Calculated properties

Formula & System & Theory & Remark & E$_{rel}$ of the parent bulk at equal strain (ref. unstrained bulk m-phase, P21/c) [meV per cation] \\
\hline
substrate-free Hf$_{0.5}$Zr$_{0.5}$O$_2$ film 5 cation layers thick, cut parallel to the (101) plane of the tetragonal P42/nmc crystal & (hkl) in the 3.6 × 3.6 × 5.2 Å cell setting, Hf/Zr ordered in alternate planes, in-plane ε$_{xx}$ = ε$_{yy}$ = +3%, no adsorbates & one-shot HSE06 on r2SCAN+rVV10 orbitals and geometries & not checked against measurements & 162.2 \\
a free-standing (101) film of 8 cation layers cut from polar orthorhombic (Pca21) HfO2 & polar axis c, at -1.5% biaxial strain, bare, faces named by its polarization as cut & r2SCAN+rVV10 & not checked against measurements & 65.0 \\